[HSE06] Sn7Ge2Si7 (P2), neutral Sn-on-Ge antisite, 32-atom cell: density of states within about 0.4 eV of the Fermi level = 0.012 states/eV per atom
[r2SCAN+rVV10] Li2WF6 (P-31m), neutral O interstitial, 27-atom cell: density of states within about 0.4 eV of the Fermi level = 0.573 states/eV per atom
[rev-vdW-DF2] W₂TaTi (P3̄m1, #164): density of states within about 0.4 eV of the Fermi level = 1.038 states/eV per atom
[AM05] Heusler Co₂MnSi: density of states within about 0.4 eV of the Fermi level = 0.411 states/eV per atom, spin polarisation near the Fermi level = 54.54 %, largest spin moment on one atom = 2.930 μB [experimental value: ordered moment 3.57 μB (Heusler, for Mn)]
[WC] Sn₃AlAu₂Ag₁₀ (Pmm2, #25), closely spaced dopants: density of states within about 0.4 eV of the Fermi level = 0.284 states/eV per atom
[HSE06] Ti₃Hf₄C₂N₅ (R3m, #160): density of states within about 0.4 eV of the Fermi level = 0.242 states/eV per atom
[MS2] In₂ZnPdIr₂Ti₂Hf (Amm2, #38): density of states within about 0.4 eV of the Fermi level = 0.511 states/eV per atom
[r²SCAN] Mg₅Sr (P6/mmm, #191), barium-for-strontium substitution (Ba_Sr), site fraction 1/12: density of states within about 0.4 eV of the Fermi level = 0.558 states/eV per atom
[r²SCAN] Co3NiB4 (Pm): density of states within about 0.4 eV of the Fermi level = 0.374 states/eV per atom, shear modulus (Hill average) = 149.4 GPa, Young's modulus (Hill average) = 386.6 GPa, energy of mixing from CoB and NiB in the Pnma structure = -1.683 meV/atom, Poisson's ratio (Hill average) = 0.294, longitudinal speed of sound in a polycrystal = 8.225 km/s
[r²SCAN] Au₃PtZr₂ (P4mm, #99): density of states within about 0.4 eV of the Fermi level = 0.373 states/eV per atom
[rMS-RPBEl] La2Pt3InGa4 (C222), Sn substituting for Ga (site 1 of 3), 1 in 12: density of states within about 0.4 eV of the Fermi level = 0.516 states/eV per atom
[PBEsol] CuZn₃Au₁₂ (Im3̄m, #229): density of states within about 0.4 eV of the Fermi level = 0.331 states/eV per atom, energy of mixing from Au3Cu and Au3Zn in the Pm-3m structure = -0.197 meV/atom
[optB88-vdW] Mg14YSn (Amm2), neutral C interstitial, 32-atom cell: density of states within about 0.4 eV of the Fermi level = 0.421 states/eV per atom
[LDA] Sn₂AgPd₉ (P4/mmm, #123): density of states within about 0.4 eV of the Fermi level = 0.788 states/eV per atom
[r2SCAN+SOC] Nb₁₁Hf (Cmmm, #65): density of states within about 0.4 eV of the Fermi level = 1.361 states/eV per atom
[rev-vdW-DF2] GaIr₂Ca₃ (R3̄c, #167), germanium-for-gallium substitution (Ge_Ga), site fraction 1/4: density of states within about 0.4 eV of the Fermi level = 0.522 states/eV per atom